DFT results

[OFR2] Pt3Ag5 [Cmmm] (remark: doubtful: it includes the strain energy of another functional's geometry): E_f = 0.02 eV per atom
[GGA-PBEsol] Ti3CrN2 [Imma]: E_f = -1.24 eV per atom
[LDA] C12H4N2Se2 [P-1] (remark: doubtful: it includes the strain energy of another functional's geometry): E_f = 0.45 eV per atom
[GGA-PBEsol] CaPbSeO6 [P312]: E_f = -1.35 eV per atom
[r2SCAN+D3(BJ)] HfTaSTe3 [P3m1]: E_f = -0.82 eV per atom
[BEEF-vdW] Nb2Co4Si3 [P-3m1] (remark: doubtful: it includes the strain energy of another functional's geometry): E_f = -0.22 eV per atom
[rVV10] Ta2SnS6 [P1], P1 order: E_f = -0.90 eV per atom
[MACE-MPA-0 (machine-learned potential)] Ta3SiC [Cmcm]: E_f = -0.62 eV per atom
[RPA@r2SCAN] Cu2AuIn [P4/mmm]: E_f = -0.10 eV per atom
[LDA] C14H14Cl2N2OZn [P-1] (remark: doubtful: it includes the strain energy of another functional's geometry): E_f = -0.21 eV per atom
[LDA] ordered YHf0.5Zr0.5Zn6 [P-6m2] (remark: doubtful: it includes the strain energy of another functional's geometry): E_f = -0.28 eV per atom
[HSE] In3AlP2As2 [P3m1]: E_f = -0.39 eV per atom
[BLYP] Hf5Mn4Co [P4/mmm] (remark: doubtful: it includes the strain energy of another functional's geometry): E_f = -0.21 eV per atom
[optB88-vdW] Sr2ZrSnO6 [C2/m] (remark: doubtful: it includes the strain energy of another functional's geometry): E_f = -3.12 eV per atom
[LDA] BaTeCl [C2/m]: E_f = -2.09 eV per atom
[HSE] In3Ga3NSb5 [Pmm2] (remark: doubtful: it includes the strain energy of another functional's geometry): E_f = 0.20 eV per atom
[LDA] TlCdSbBr6 [P312] (remark: doubtful: it includes the strain energy of another functional's geometry): E_f = -0.97 eV per atom
[mBEEF] Sr4Bi2O [I4/mmm]: E_f = -1.60 eV per atom
[LDA] V2MoSi [Ama2] (remark: doubtful: it includes the strain energy of another functional's geometry): E_f = -0.51 eV per atom
[mBEEF] RaAg2SiTe4 [I222] (remark: doubtful: it includes the strain energy of another functional's geometry): E_f = -0.63 eV per atom
[GGA-PBEsol] CrPt4AuP [P4/mmm]: E_f = -0.25 eV per atom
[GGA-PBEsol] NaBiTi2O6 [C2/c]: E_f = -2.45 eV per atom
[SevenNet-0 (machine-learned potential)] ZrFePt4 [F-43m]: E_f = -0.44 eV per atom
[PET-OMAD-S+D3(BJ) (machine-learned potential)] Ba5Se4Te [I4/m]: E_f = -1.98 eV per atom